Computed values

r2SCAN meta-GGA run on Ba₂Rh₄Sn₃Sb in P-4m2, tetragonal finished: plasma frequency = 3.24 eV, r.m.s. Fermi speed = 3.85 ×10⁵ m/s, ρλ = 20.3 ×10⁻¹⁶ Ω m², smallest principal plasma frequency = 1.48 eV, largest intraband plasma frequency = 3.83 eV, ρλ along the most favorable axis = 14.6 ×10⁻¹⁶ Ω m²
r2SCAN+rVV10 run on K₂AcBiTe₄ in P2/m, monoclinic finished: electron effective mass along b = 0.15 m_e, effective electron mass at 4° to the a* axis = 0.51 m_e, effective electron mass at 4° to the c direction = 0.67 m_e
HSE06 hybrid DFT run on KCeCr₂O₈ in P-3m1, trigonal finished: calculated electronic band gap = 1.93 eV
r2SCAN meta-GGA run on KEu₂Si₄O₁₀F in P2₁/c, monoclinic finished: calculated electronic band gap = 0.15 eV
r2SCAN meta-GGA run on Ti₃V₂P₃ in P6₃/mcm, hexagonal finished: plasma frequency = 2.52 eV, r.m.s. Fermi speed = 2.16 ×10⁵ m/s, ρλ = 19.5 ×10⁻¹⁶ Ω m², smallest principal plasma frequency = 2.14 eV, largest intraband plasma frequency = 3.16 eV, ρλ along the most favorable axis = 13.1 ×10⁻¹⁶ Ω m²
r2SCAN meta-GGA run on MoNi₄Pt₄ in I4/mmm, tetragonal finished: electronic density of states N(E_F) with SO coupling = 1.15 per eV per atom
r2SCAN meta-GGA run on ScAgAuAl in F-43m, cubic finished: shortest Ag–Al bond length = 2.83 Å, shortest Sc–Ag bond length = 2.83 Å, shortest Sc–Au bond length = 2.83 Å
r2SCAN+rVV10 run on RbTlZn₂Cl₆ in C2/c, monoclinic finished: shortest Zn–Cl bond length = 2.23 Å, shortest Rb–Cl bond length = 3.34 Å, shortest Tl–Cl bond length = 3.34 Å
r2SCAN meta-GGA run on Ca₃YbN₂I₂ in P3m1, trigonal finished: E_f = -1.39 eV/atom
r2SCAN meta-GGA run on AgBi₆O₄(AsO₄)₄ in P-1, triclinic finished: Pugh ratio (K/G) = 1.89, P-wave velocity V_P = 3.73 km s⁻¹, transverse wave speed c_T = 2.08 km s⁻¹, Debye-averaged speed of sound = 2.32 km s⁻¹, Debye temperature θ_D = 283 K, minimum lattice thermal conductivity = 0.74 W/m-K
r2SCAN+rVV10 run on CrF₆ in R-3, rhombohedral finished: atomic volume = 12.0 Å³ per atom
r2SCAN shifted to the HSE06 gap run on LiAgInF₅ in C2/c, monoclinic finished: photon energy at which the direct absorption coefficient reaches 1 μm⁻¹ = 5.21 eV, calculated absorption onset relative to the band gap = 1.11 eV, photon energy at which the direct absorption coefficient reaches 10 μm⁻¹ = 7.35 eV, optical absorption coefficient for vertical transitions at a wavelength of 589 nm = 0.00 per μm, η_max of an ideal 0.5 μm thick solar cell (direct transitions only) = 0.0 %
r2SCAN meta-GGA run on W₂FePt in I4/mmm, tetragonal finished: unscreened Drude ħω_p = 4.88 eV, minimum Drude plasma frequency over polarization directions = 3.27 eV, lowest plasmon energy = 15.06 eV, plasmonic figure of merit −ε′/ε″ at 633 nm = 0.20, fraction of incident sunlight absorbed by an opaque specimen = 35 %, luminous transmittance T_lum for a 10 nm thin film = 16 %
r2SCAN+rVV10 run on FeOCl-type TiNBr finished: second-order elastic constant C44 = 13.8 GPa, second-order elastic constant C55 = 15.1 GPa, second-order elastic constant C66 = 89.0 GPa
r2SCAN meta-GGA run on RbKZnF4 in I4mm finished: conduction-band effective mass parallel to the ab plane = 0.51 m_e, electron effective mass along [001] = 0.53 m_e
r2SCAN+U shifted to the HSE06 gap run on CaWF₆ in R-3, rhombohedral finished: refractive index in the long-wavelength limit = 1.49, electronic contribution to the dielectric constant = 2.23, refractive index at 589 nm = 1.52, optical birefringence (λ → ∞) = 0.009, optical birefringence at 589 nm = 0.026, photon energy at which the direct absorption coefficient reaches 1 μm⁻¹ = 2.21 eV